We ran transition-state theory on r2SCAN+rVV10 on MoO2Br2 adsorbed on a full inhibitor layer of acetic acid (bound by AcOH → C2H3O* + O* + ½ H2; 3.9 per nm²) on bare Mo(110) surface (1.54 nm² cell, gas at 10 Pa) (remark: not checked against measurements; with estimated vibrations) and found that its log10 of the equilibrium fractional coverage by the intact molecule at 400 °C, ignoring reactions is 0.0.

When tetrakis(dimethylamido)hafnium adsorbed on a full inhibitor layer of CF3COOH (bound by CF3COOH + OH* → C2O2F3* + H2O; 3.4 per nm²) on a-SiO2 (4.1 OH/nm²) (1.45 nm² cell, gas at 10 Pa) is calculated with transition-state theory on rev-vdW-DF2//r2SCAN+rVV10 (remark: not checked against measurements; one patch of a glass that a learned potential made; the slab has a lower form; with estimated vibrations), the log10 of the equilibrium fractional coverage by the intact molecule at 250 °C, ignoring reactions is -15.7.

When 1,3-dimethylimidazol-2-ylidene adsorbed on bare Ru(0001) surface (1.01 nm² cell, gas at 10 Pa) is calculated with transition-state theory on rev-vdW-DF2//r2SCAN+rVV10 (remark: this method missed its lab check on desorption), the log10 of the equilibrium fractional coverage by the intact molecule at 250 °C, ignoring reactions is 0.0.

When tricarbonyl(trimethylenemethane)ruthenium adsorbed on a full inhibitor layer of butylphosphonic acid (bound by BuPO3H2 → PC4H10O3* + ½ H2; 5.4 per nm²), less one molecule per cell, on bare W(110) surface (1.48 nm² cell, gas at 10 Pa) is calculated with transition-state theory on rev-vdW-DF2//r2SCAN+rVV10 (remark: not checked against measurements; the reference layer relaxed to a lower form; with estimated vibrations), the log10 of the equilibrium fractional coverage by the intact molecule at 250 °C, ignoring reactions is -11.1.

When Si2Cl6 adsorbed on a full inhibitor layer of butanethiol (bound by BuSH → C4H9S* + ½ H2; 6.1 per nm²) on bare Cu(111) surface (1.48 nm² cell, gas at 10 Pa) is calculated with transition-state theory on optB88-vdW//r2SCAN+rVV10 (remark: not checked against measurements; with estimated vibrations), the log10 of the equilibrium fractional coverage by the intact molecule at 400 °C, ignoring reactions is -9.7.

We ran transition-state theory on r2SCAN+rVV10 on MoF6 adsorbed on amorphous Al2O3 with 7.2 F per nm² (1.11 nm² cell, gas at 10 Pa) (remark: not checked against measurements; a lower, reacted state exists; includes a rearrangement of the surface; one patch of a glass that a learned potential made; the slab has a lower form) and found that its log10 of the equilibrium fractional coverage by the intact molecule at 250 °C, ignoring reactions is 0.0.

We ran transition-state theory on r2SCAN+rVV10 on 1-hexene adsorbed on amorphous Si3N4 with 4.3 NH2 and 4.3 NH per nm² (1.16 nm² cell, gas at 10 Pa) (remark: not checked against measurements; one patch of a glass that a learned potential made; the slab has a lower form) and found that its log10 of the equilibrium fractional coverage by the intact molecule at 250 °C, ignoring reactions is -7.2.

When HfI4 adsorbed on a full inhibitor layer of butylphosphonic acid (bound by BuPO3H2 + OH* → PC4H10O3* + H2O; 3.3 per nm²) on a-HfO2 (6.7 OH/nm²) (1.19 nm² cell, gas at 10 Pa) is calculated with transition-state theory on optB88-vdW//r2SCAN+rVV10 (remark: not checked against measurements; one patch of a glass that a learned potential made; with estimated vibrations), the log10 of the equilibrium fractional coverage by the intact molecule at 250 °C, ignoring reactions is -7.2.

We ran transition-state theory on rev-vdW-DF2//r2SCAN+rVV10 on H2 adsorbed on a full inhibitor layer of acetylacetone (enol) (bound by Hacac + OH* → C5H7O2* + H2O; 3.0 per nm²) on hydroxylated m-ZrO2(-111) surface (4.5 bridging OH/nm²) (1.33 nm² cell, gas at 10 Pa) (remark: r2SCAN+rVV10 missed its lab check on layers' densities and losses) and found that its log10 of the equilibrium fractional coverage by the intact molecule at 250 °C, ignoring reactions is -8.9.

We ran transition-state theory on rev-vdW-DF2//r2SCAN+rVV10 on tetrakis(dimethylamido)molybdenum adsorbed on clean C54-TiSi2(001) (1.57 nm² cell, gas at 10 Pa) (remark: not checked against measurements; the slab has a lower form) and found that its log10 of the equilibrium fractional coverage by the intact molecule at 250 °C, ignoring reactions is 0.0.

When tetrakis(dimethylamido)hafnium adsorbed on a full inhibitor layer of acetic acid (bound by AcOH + OH* → C2H3O2* + H2O; 3.8 per nm²), less one molecule per cell, on disordered RuO2 layer on Ru(0001), with 3.8 OH per nm² (a model of ruthenium's native oxide) (1.57 nm² cell, gas at 10 Pa) is calculated with transition-state theory on rev-vdW-DF2//r2SCAN+rVV10 (remark: not checked against measurements; a better pose may have been missed; its electronic state is in doubt; one patch of a glass that a learned potential made; the reference layer relaxed to a lower form; with estimated vibrations), the log10 of the equilibrium fractional coverage by the intact molecule at 250 °C, ignoring reactions is -7.6.

When MoCl5 adsorbed on a full inhibitor layer of hexanethiol (bound by HexSH → C6H13S* + ½ H2; 5.6 per nm²) on bare (100) face of TiN (1.78 nm² cell, gas at 10 Pa) is calculated with transition-state theory on optB88-vdW//r2SCAN+rVV10 (remark: not checked against measurements; the adsorbed precursor is ionized, so this holds only at about one per cell; with estimated vibrations), the log10 of the equilibrium fractional coverage by the intact molecule at 400 °C, ignoring reactions is -7.2.